First-principles data

HSE06 predicts that Ti substituting for Al in V3Al [Pm-3n] (1 in 8) has an average DOS within approximately ±0.4 eV of the Fermi level of 0.651 states/eV per atom, a near-E_F spin polarization of -36.35 % and a largest local spin magnetic moment μ_spin of 0.584 μ_B.
BEEF-vdW predicts that a neutral nitrogen-on-sulfur antisite (NS) in hexagonal Sc₄SnN₂S [P6̄m2, no. 187] (32-atom cell) has an average DOS within approximately ±0.4 eV of the Fermi level of 0.356 states/eV per atom.
PBEsol gives a bismuth atom occupying a tin lattice site (BiSn) in tetragonal La₉AlSn₂ intermetallic [P4/mmm, no. 123] (1 in 4) an average DOS within approximately ±0.4 eV of the Fermi level of 1.184 states/eV per atom.
optPBE-vdW gives Ga substituting for In (11-fold site) in Sc3Ni2In4 [P-6] (1 in 12) an average DOS within approximately ±0.4 eV of the Fermi level of 0.450 states/eV per atom.
r²SCAN+rVV10 predicts that a neutral ruthenium-on-selenium antisite (RuSe) (site 1 of 4) in monoclinic tantalum ruthenium selenide (Ta₃RuSe₈) [Cm, no. 8] (24-atom cell) has an average DOS within approximately ±0.4 eV of the Fermi level of 0.525 states/eV per atom.
PBEsol predicts that a molybdenum atom occupying a niobium lattice site (MoNb) (next to 6 Nb and 2 Ti) in tetragonal TiNb₈ intermetallic [I4/mmm, no. 139] (1 in 24) has an average DOS within approximately ±0.4 eV of the Fermi level of 1.412 states/eV per atom.
r²SCAN+D3(BJ) gives a neutral Ge-on-Cu antisite (site 2 of 4) in Cu9Al2Ge [P4/mmm] (48-atom cell) an average DOS within approximately ±0.4 eV of the Fermi level of 0.271 states/eV per atom.
LDA predicts that neutral interstitial oxygen (Oᵢ) in trigonal yttrium aluminum silicide (YAlSi) [P31m, no. 157] (27-atom cell) has an average DOS within approximately ±0.4 eV of the Fermi level of 0.410 states/eV per atom.